Q: What does r2SCAN ΔSCF on r2SCAN+rVV10 geometries give for an Al atom (in CH3AlCl; bonded to C and Cl, and to 3 O of the surface) of the adsorbed product of the step O-H* + AlMe2Cl → O-AlMeCl* + CH4 on hydroxyl-covered (0001) face of alpha-Al$_{2}$O$_{3}$ bearing 15.3 bridged OH groups per square nanometre (adsorbed at a surface density of 0.73 × 10¹⁴ per cm²) (remark: its lab check passed, but had no case like this; the product may have lower forms)?
A: The Al 2p3/2 CLS relative to the substrate component is 0.28 eV, the initial-state part of BE(Al 2p3/2) − BE(substrate Al 2p3/2) is 0.10 eV and the ΔBE_final(Al 2p3/2) vs. substrate peak is 0.18 eV.

Q: What does r2SCAN ΔSCF on r2SCAN+rVV10 geometries give for a surface Al atom (bonded to 6 Ru and 3 Al, and to Cl of the adsorbate; level with the adsorbate-free surface's top heavy atom) beside reacted SiCl4 (split into Cl2Si (on Ru) and 2 × Cl (on Al and Ru)) on bare RuAl(110) (coverage 1.00 per nm²) (remark: its lab check passed, but had no case like this; other products may be lower)?
A: The Al 2p3/2 CLS relative to the substrate component is 0.75 eV, the initial-state part of BE(Al 2p3/2) − BE(substrate Al 2p3/2) is 0.83 eV and the ΔBE_final(Al 2p3/2) vs. substrate peak is -0.08 eV.